We ran ωB97X-D3(BJ) on gaseous GeHFCl2 (name: dichlorofluorogermane) and found that its F–Ge–H interatomic angle is 109 °.